compound; method; adatom–Ru bond length (shortest) at the lowest-barrier diffusion transition state [Å]; z_TS − z_top(clean) for the lowest-barrier hop [Å]; Bader charge in the transition state (TS) of the easiest hop [e]; absolute value of the Hirshfeld-projected spin moment on the adatom, easiest-hop TS [μB]
a single Rh adatom on Ru(10-10); PBEsol; 2.33; 1.49; -0.17; 0.00